| Compound | Case | Theory | Remark | Result |
|---|---|---|---|---|
| amorphous InZnO_x (In/Zn = 2/1) | O atom (bonded to 2 In and 2 Zn; 3.49 Å from the defect) at an O vacancy (charge +2; the missing O was bonded to 2 In and 2 Zn; nearest metals Zn at 2.1 Å, In at 2.4 Å, Zn at 2.5 Å, In at 2.7 Å and In at 3.2 Å) | r2SCAN | not checked against measurements; a learned potential made the glass; without the cell's charged background, about 0.2 eV higher per unit of positive charge; with the core hole its sign may differ | O 1s XPS binding energy shift (initial-state approximation) referenced to the mean of all O sites in the defect-free film 0.54 eV; ΔE_B(O 1s, initial state) with respect to the same site in the defect-free cell 0.25 eV |
| ZnO(0001) (wurtzite, hydroxylated, 5.6 bridging OH/nm²) | surface Zn atom (bonded to 4 O; 1.3 Å below the adsorbate-free surface's top heavy atom) beside intact adsorbed trisilylamine, surface coverage 0.92 nm⁻² | r2SCAN ΔSCF on r2SCAN+rVV10 geometries | its lab check passed, but had no case like this; the slab has an unscreened polarization field; the slab's own field lowers the top's lines by roughly 0.2 eV against the substrate's; at best metastable, as a reacted form is lower; a bond of the surface opens | Zn 2p3/2 binding energy shift relative to the substrate peak 0.25 eV; initial-state contribution to the Zn 2p3/2 core-level shift relative to the substrate peak 0.06 eV |
| cassiterite (tin(IV) oxide) | N on the O site (NO), net spin moment: 1 μB for charge +4, 2 μB for charge +3, metastable defect configuration for charge +3 | r2SCAN | it has rearranged away from the named sites; the same atoms are lower as another defect; one charge is never the lowest (negative U); such energies were too low in their lab check | vertical electron photoionization energy of the defect in charge state +3 1.14 eV; classical (Franck-Condon) emission energy for radiative hole capture at charge +3 0.64 eV |
| In-Ga-Zn oxide (amorphous, 2:3:1 metal atomic ratio) | O atom (bonded to 3 Ga; 2.90 Å from the defect) at an O vacancy (charge 0; the missing O was bonded to 2 In and 2 Ga; nearest metals Ga at 1.6 Å, In at 1.8 Å, In at 2.5 Å, Ga at 2.8 Å and Zn at 2.9 Å) | r2SCAN | not checked against measurements; a learned potential made the glass; with the core hole its sign may differ | O 1s XPS binding energy shift (initial-state approximation) referenced to the mean of all O sites in the defect-free film 0.39 eV; ΔE_B(O 1s, initial state) with respect to the same site in the defect-free cell 0.23 eV |